With r2SCAN, we obtain for a-(SiO2)0.74(MgO)0.26 (remark: a learned potential made the glass) a zero-frequency dielectric constant of 5.293.